Computed values

Within rVV10+SOC, VZr2S3Se3 [P3m1] is found to have an electronic density of states near the Fermi level (within about 0.2 eV) of 0.289 states/eV per atom, a largest single-site spin moment (m$_{max}$) of 1.253 μ_B and a largest single-atom μ$_{orb}$ (magnitude) of 0.019 μ_B.